First-principles data

Rb2SnTeS2 [C2/m, No. 12] was studied in r2SCAN+rVV10, where its electron density of states mass equals 0.60 m_e, its effective density of conduction states at 300 K equals 1.2e+19 per cm³, its distance to the next conduction band equals 0.27 eV, its hole mass equals 1.3 m_e, its hole density of states mass equals 1.4 m_e and its effective density of valence states at 300 K equals 4.4e+19 per cm³.